{"formula": "α-cristobalite SiO₂(101) surface with 4.9 single silanol groups/nm²", "case": "reaction O-GaMe2* + AcOH → O-GaMe(OAc)* + CH4 (co-reactant's ligand exchange; following O-H* + GaMe3 → O-GaMe2* + CH4; the grafted Ga is bonded to one O and one OH of the surface), calculated in a cell of 1.63 square nanometers", "xc": "HSE06-D3(BJ)//r2SCAN+rVV10", "remark": "not checked against measurements; includes a rearrangement of the surface", "pre-reaction adsorption energy (negative = energetically favorable) [eV]": -1.00}